{"compound": "Au3 Ge2", "space_group": "P-1, #2", "system": "(010)-oriented surface, film 21.0 angstroms in thickness", "method": "vdW-DF3-opt2", "remark": "doubtful: it includes the strain energy of another functional's geometry", "surface formation energy [J/m2]": 0.73}
{"compound": "ordered Cs1.5K0.5H2SSe", "space_group": "P1, #1", "method": "PBEsol+SOC", "theoretical energy gap [eV]": 2.61}
{"compound": "La4As3Se", "space_group": "P2/c", "system": "neutral As vacancy (site 2 of 3), 32-atom cell", "method": "r²SCAN", "average DOS within approximately ±0.4 eV of the Fermi level [states/eV per atom]": 0.374}
{"compound": "Al1 Ga3 In3 Sb7", "space_group": "Cm, #8", "system": "Sn substitutional on In (SnIn) (site 2 of 3), 1 of 9 replaced", "method": "HSE06", "theoretical largest energy gap near the Fermi level [eV]": 0.450, "theoretical gap between the highest occupied and lowest unoccupied levels [eV]": 0.000}
{"compound": "Pd5Sn2", "space_group": "Ibam", "method": "r²SCAN+D3(BJ)-ATM", "formation enthalpy [eV per atom]": -0.52}
{"compound": "RbNbAsO5Cl", "space_group": "P4/nmm", "method": "HSE06", "lattice parameter a [Å]": 6.681, "c-axis lattice parameter [Å]": 7.903, "ρ [g cm⁻³]": 3.472, "average nearest-neighbor distance [Å]": 1.964, "closest atom–atom distance [Å]": 1.679}
{"compound": "ordered W0.75Mo0.25S1.5Te0.5", "space_group": "P-6m2, #187", "system": "neutral Te antisite on the W site (TeW) (next to 6 S), supercell size: 36 atoms, reference: pure elements", "method": "LDA", "remark": "doubtful: it includes the strain energy of another functional's geometry", "formation energy E_f [eV]": 5.01}
{"compound": "Co1 Rh1 Sn1 Zn1", "space_group": "F-43m, #216", "method": "MS-B86bl", "net magnetization [μB per atom]": 0.27}
{"compound": "MgZr2Mo", "space_group": "P4/mmm", "system": "neutral Mg vacancy, 32-atom cell", "method": "HSE06", "average DOS within approximately ±0.4 eV of the Fermi level [states/eV per atom]": 0.715}
{"compound": "Ga1 Mg1 Pd2", "space_group": "Fm-3m, #225", "system": "(110)-oriented surface, film 4.4 angstroms in thickness", "method": "BLYP", "remark": "doubtful: it includes the strain energy of another functional's geometry", "surface formation energy [J/m2]": 0.62}
{"compound": "Pd7 Pt2", "space_group": "P-31m, #162", "system": "(11-20)-oriented surface, film 7.1 angstroms in thickness", "method": "r²SCAN", "surface formation energy [J/m2]": 1.81}
{"compound": "ordered Cs0.5Li0.5CuBr2", "space_group": "I222, #23", "system": "(010)-oriented surface, film 12.5 angstroms in thickness", "method": "HISS+SOC", "remark": "doubtful: it includes the strain energy of another functional's geometry", "surface formation energy [J/m2]": 0.07}
{"compound": "Si1 Sr1 Zn1", "space_group": "P63/mmc, #194", "method": "r²SCAN+D3(BJ)", "average DOS within approximately ±0.4 eV of the Fermi level [states/eV per atom]": 0.217}
{"compound": "Cu3 Se2 Te2 V1", "space_group": "Cmm2, #35", "system": "Bi substitutional on Te (Bi(Te)), 1 of 8 replaced", "method": "r²SCAN+SOC", "remark": "doubtful: it includes the strain energy of another functional's geometry", "substitution energy E_sub [eV]": 1.70}
{"compound": "Rh1 V7", "space_group": "I4/mmm, #139", "system": "Cr substitutional on vanadium (Cr(V)) (next to 1 Rh and 13 V), 1 of 28 replaced", "method": "HSE06", "remark": "doubtful: it includes the strain energy of another functional's geometry", "substitution energy E_sub [eV]": 0.97}
{"compound": "Zr3O", "space_group": "R-3c", "method": "MS0", "average DOS within approximately ±0.4 eV of the Fermi level [states/eV per atom]": 0.529}